When Cs6CdIn6Sn6 [R-3] is calculated with hybrid DFT (HSE06), the calculated minimum vertical gap between the valence and conduction bands is 0.99 eV and the bandgap calculated with spin–orbit coupling (SOC) is 0.97 eV.
We ran r2SCAN, with independent particles on Sc4Hf2Tc3Al3 [P4/mmm] and found that its extinction coefficient k of the film at 365 nm is 2.96 and its real part of the film's complex refractive index at 365 nm is 2.90.
When Dy6MgSc2HfS14 [P2/m] is calculated with r2SCAN+rVV10, the shear modulus G is 48 GPa and the Young's modulus (Y) is 122 GPa.
We ran DFT (r2SCAN) on scandium monoselenide [P63/mmc] and found that its electrical resistivity at 300 K is 67.1 uOhm cm.
When Sc15Ru20In4Ga [I4/m] is calculated with Meep, on r2SCAN, the polarization extinction ratio (PER) of the wire grid at 365 nm is 43.1 dB and the wire-grid transmission for the passed polarisation at 365 nm is 62 %.
When Mg2Ni3O5 [P21/m] is calculated with r2SCAN+U, the formation energy is -1.94 eV/atom.
We ran DFT (PBEsol) on tantalum oxide tribromide [P21/m] and found that its optical permittivity ε_opt is 3.63, its frequency of the softest optical mode at the Brillouin-zone center is 12 cm⁻¹, its ω_max(Γ) with LO–TO splitting is 755 cm⁻¹ and its average frequency ω_avg of the polar lattice vibrations is 70 cm⁻¹.
We ran hybrid DFT (HSE06) on BaWNF5 [Pmn21] and found that its calculated E_gap is 5.08 eV.
We ran r2SCAN+rVV10 on ScBr2Cl [Immm] and found that its shear modulus G is 18 GPa and its Young's modulus (Y) is 43 GPa.
When BeGa2GeN4 [Pc] is calculated with DFT (r2SCAN), the shear modulus G is 132 GPa and the Young's modulus (Y) is 326 GPa.
We ran DFT (r2SCAN) on NaLa3O4 [Pm-3m] and found that its V/N is 16.4 Å^3/atom.
When TiCoBe2 [I4/mmm] is calculated with DFT (r2SCAN), the magnetic moment per atom is 0.00 μ_B/atom.